[SOGGA] BeK2Rb2As2, (11-20)-oriented film, roughly 8 angstroms thick, using the ordered phase's crystallographic axes, outermost beryllium atoms replaced by iron: highest spin magnetic moment among all atomic sites = 3.101 μ_B
[HSE06] magnesium acetylide (MgC2) (#136), Nb substitutional on Mg, 1/16 substitution (remark: doubtful: the result may have an error that comes from the set-up or the analysis): highest spin magnetic moment among all atomic sites = 0.510 μ_B
[GGA-PBEsol] VKS2O8 (#148): highest spin magnetic moment among all atomic sites = 1.619 μ_B
[BEEF-vdW] La2FeSnO6 (R-3) (remark: not the ground state): highest spin magnetic moment among all atomic sites = 3.553 μ_B
[GGA-PBEsol] Cr2PdNiNa4F14 (#12): highest spin magnetic moment among all atomic sites = 2.762 μ_B
[r²SCAN-L] trirutile WCr2O6 (remark: not the ground state): highest spin magnetic moment among all atomic sites = 2.755 μ_B; vs expt.: ordered moment 2.14 μB (for Cr, 4.2 K)
[rVV10] MoVPt2Se8 (P2), sheet, 2 layers: highest spin magnetic moment among all atomic sites = 0.484 μ_B
[HLE16] MgSnF6 (R-3), Bi substituting for Sn, 1 in 4 (remark: doubtful: differences from other cells or methods may come from unequal k-meshes, smearings or other settings): highest spin magnetic moment among all atomic sites = 0.264 μ_B
[GGA-PBEsol] CaB2S4 (Cc), neutral B vacancy (3-fold site), 42-atom cell (remark: doubtful: the result may have an error that comes from the set-up or the analysis): highest spin magnetic moment among all atomic sites = 0.234 μ_B
[LDA+U] CmO2 (#225), (111) surface plane, thickness t = 9.3 Å: highest spin magnetic moment among all atomic sites = 6.103 μ_B
[HSE06] FeCu2GeSe4 (#42): highest spin magnetic moment among all atomic sites = 3.431 μ_B
[r²SCAN] NiFr2O2 (#139): highest spin magnetic moment among all atomic sites = 1.311 μ_B
[GGA-PBEsol] Ir2K3O6 (#148), neutral Ir vacancy (site 1 of 3), 44-site supercell (remark: doubtful: differences from other cells or methods may come from unequal k-meshes, smearings or other settings): highest spin magnetic moment among all atomic sites = 0.812 μ_B
[HSE06] Mn8CoNi3Al4 (P-43m) (remark: doubtful): highest spin magnetic moment among all atomic sites = 3.915 μ_B
[HSE06] AcOH (#166), N substitutional on O, 1/8 substitution (remark: doubtful: differences from other cells or methods may come from unequal k-meshes, smearings or other settings): highest spin magnetic moment among all atomic sites = 0.532 μ_B
[r²SCAN] AgCsTeS3 (#14), Mg substitutional on Ag, 1/4 substitution: highest spin magnetic moment among all atomic sites = 0.077 μ_B